DFT results

formula	symmetry	system	theory	remark	result
barium palladium germanide BaPd₄Ge₄	I4/m, no. 87	-	DFT (PBEsol)	-	average volume per atom 20 Å^3/atom
intermetallic Rh₇Ni₂	P-31m, no. 162	(10-10) surface, 7.9 Å film	r2SCAN+rVV10	-	work function φ 4.5 eV
copper gallium telluride CuGaTe₂	P3m1, no. 156	-	OFR2	-	DOS within ~0.4 eV of EF 0.253 states/eV per atom
lead niobium fluoride PbNbF₆	Fm-3m, no. 225	(001) surface, 8.8 Å film	r2SCAN meta-GGA	doubtful: a missing or small moment may come from starting with too little spin, or none	DOS within ~0.2 eV of EF 1.282 states/eV per atom